Calculated properties

According to r2SCAN+rVV10, the reaction [C4H9O3P]H* + Ru(EtCp)(dmpd) → [C4H9O3P]Ru(EtCp)* + Hdmpd (Ru(EtCp)(dmpd) = (2,4-dimethylpentadienyl)(ethylcyclopentadienyl)ruthenium) at a full inhibitor layer of butylphosphonic acid (bound by BuPO3H2 + OH* → PC4H10O3* + H2O; 3.4 per nm²), less one molecule per cell, on amorphous SiO$_{2}$ with 4.1 OH per 100 Å² of surface (1.45 nm² cell) (remark: not checked against measurements; from a constrained structure, not a true saddle; one patch of a glass that a learned potential made; the slab has a lower form) has an apparent activation energy relative to the separated reactants of 0.04 eV and an E$_{TS}$ − E$_{IS}$, with the adsorbed state as initial state (IS) of 0.95 eV.

At the rev-vdW-DF2//r2SCAN+rVV10 level, the reaction HfCl4 → HfCl3* + Cl* at a full inhibitor layer of C6H6 (bound by C6H6 → C6H5* + ½ H2; 2.7 per nm²) on clean (110) facet of W (1.48 nm² cell) (remark: not checked against measurements; from a constrained structure, not a true saddle; the top may be a constrained point on the way into the layer) shows an apparent activation energy relative to the separated reactants of -0.33 eV and a shift of the transition-state energy by the inhibitor, inhibited less uninhibited surface, each at its best site of 2.29 eV.